ωB97M-V//r2SCAN+rVV10 with a CCSD(T) cluster correction run on H-terminated Si(001)-(2×1) except at the reaction site, reaction PH3(g) → PH2* + H* (dissociative adsorption) at the two atoms of one dimer (bare Ge and bare Ge), lateral cell area of 2.36 nm² (remark: r2SCAN+rVV10 missed its lab check on barriers) finished: Ea from the adsorbed state = 0.91 eV, ΔETS with reactants at infinite separation as reference = -0.04 eV, reverse activation energy = 1.86 eV
HSE06-D3(BJ)//r2SCAN+rVV10 run on amorphous SiO2 with a surface OH concentration of 4.1 per nm², reaction O-H* + O-SiHCl2* → (O)2SiHCl* + HCl (later ligand exchange; following O-H* + SiHCl3 → O-SiHCl2* + HCl; the grafted Si is bonded to one O of the surface), lateral cell area of 1.45 nm² (remark: r2SCAN+rVV10 missed its lab check on barriers; one patch of a glass that a learned potential made) finished: barrier height = 1.13 eV, reverse barrier from the adsorbed products = 1.12 eV, overall reaction barrier, maximum energy rise from any state to a subsequent state, including product desorption = 1.13 eV
r2SCAN+rVV10 run on clean Si(100)-p(2×2) with buckled dimers, reaction AsH3 → AsH2* + H*, slab cell with a surface area of 1.18 nm² (remark: this method missed its lab check on barriers; a lower path may exist) finished: activation barrier relative to the adsorbed state = 0.25 eV, ΔE‡ relative to the separated reactants = -0.75 eV